{"compound": "rhombohedral ordered K0.5Na0.5BaBr3", "space_group": "R3, no. 146", "system": "(0001) in-plane biaxial strain of +1.5%", "method": "HISS", "computed E_gap [eV]": 6.1}